First-principles data

orthorhombic Na2YbWO8P (Ibca) by r2SCAN meta-GGA → energy above the hull (EAH) 17 meV per atom, cohesion energy 5.61 eV atom⁻¹, theoretical density 5.08 g cm⁻³, formation energy per atom including spin-orbit coupling -2.669 eV atom⁻¹
trigonal CrCdNaCl6 (P-31c) by r2SCAN+U+rVV10 → average QTAIM atomic volume of Na 9.3 Å³, average QTAIM atomic volume of Cd 15.8 Å³, average QTAIM atomic volume of Cr 9.1 Å³, average QTAIM atomic volume of Cl 29.4 Å³
rhombohedral FeCrY2 (R3m) by r2SCAN meta-GGA → average QTAIM atomic volume of Y 25.2 Å³, average QTAIM atomic volume of Cr 22.1 Å³, average QTAIM atomic volume of Fe 24.7 Å³
orthorhombic Bi3RhSr (Pmn21) by r2SCAN+rVV10 → real part ε1 of the complex permittivity for 633 nm light 2.0, Im(ε) at 633 nm 20